First-principles data

Ti2V2CN3 in Imm2 by rSCAN → density of states within about 0.2 eV of the Fermi level 0.579 states/eV per atom
MoWN in P2/m by hybrid DFT (HSE06) → density of states within about 0.2 eV of the Fermi level 0.407 states/eV per atom
CuIrHf in Cmcm, biaxially strained by +1.6% in the (010) plane by DFT (PBEsol) → density of states within about 0.2 eV of the Fermi level 0.590 states/eV per atom, energy relative to the unstrained cell 6.966 meV/atom, mean in-plane stress, positive in tension 4.346 GPa
Ag$_{4}$Ni$_{4}$Ge in I4/mmm by BLYP → density of states within about 0.2 eV of the Fermi level 0.917 states/eV per atom, spin polarisation near the Fermi level -36.77 %, largest spin moment on one atom 0.219 μB
B2 FeCo by TM → density of states within about 0.2 eV of the Fermi level 0.659 states/eV per atom, mean Fermi velocity 4.289 10⁵ m/s, spin polarisation near the Fermi level -55.48 %, largest spin moment on one atom 2.789 μB; vs observed: ordered moment = 2.9 μB (for Fe)
Al$_{3}$MoZr$_{4}$ in I4/mmm by OFR2 → density of states within about 0.2 eV of the Fermi level 0.544 states/eV per atom
AgPt$_{7}$ in Fm$\bar{3}$m by WC → density of states within about 0.2 eV of the Fermi level 1.259 states/eV per atom
PdTaHg in P4/nmm by hybrid DFT (HSE06) → density of states within about 0.2 eV of the Fermi level 0.323 states/eV per atom
Ni$_{5}$Ta in Cmmm, biaxially strained by -1.5% in the (001) plane by AM05 → density of states within about 0.2 eV of the Fermi level 0.789 states/eV per atom
BaSi2 in P6/mmm by DFT (PBEsol) → density of states within about 0.2 eV of the Fermi level 0.579 states/eV per atom, mean Fermi velocity 5.496 10⁵ m/s
RhV$_{8}$ in I4/mmm by optB86b-vdW → density of states within about 0.2 eV of the Fermi level 1.159 states/eV per atom
Al$_{5}$N$_{3}$PAs in Imm2 by DFT (PBEsol) → density of states within about 0.2 eV of the Fermi level 0.049 states/eV per atom, shear modulus (Hill average) 60.17 GPa, Young's modulus (Hill average) 156.9 GPa, Poisson's ratio (Hill average) 0.304, Vickers hardness (empirical estimate) 9.086 GPa, longitudinal speed of sound in a polycrystal 7.997 km/s
Al$_{2}$AuTi in P4/mmm by DFT (LDA) → density of states within about 0.2 eV of the Fermi level 0.464 states/eV per atom, mean Fermi velocity 4.964 10⁵ m/s
GaCuMg in I4mm, constrained to the MgPdGa lattice by WC → density of states within about 0.2 eV of the Fermi level 0.348 states/eV per atom, mean Fermi velocity 9.340 10⁵ m/s
NiRu$_{2}$Mo in P$\bar{6}$m2 by hybrid DFT (HSE06) → density of states within about 0.2 eV of the Fermi level 0.948 states/eV per atom, mean Fermi velocity 3.712 10⁵ m/s, shear modulus (Hill average) 114.0 GPa, Young's modulus (Hill average) 301.3 GPa, elastic constant C11 436.0 GPa, elastic constant C12 205.0 GPa
1T-tantalum diselenide by HSE06+D3(BJ) → density of states within about 0.2 eV of the Fermi level 0.374 states/eV per atom, mean Fermi velocity 7.123 10⁵ m/s